r2SCAN meta-GGA predicts that Mg6SiO8 (#225) (temperature: 300 K) has a median mean free path of heat-carrying phonons of 42 nm, a median group velocity of heat-carrying phonons of 5.6 km s⁻¹ and a median heat-carrier lifetime of 7.2 ps.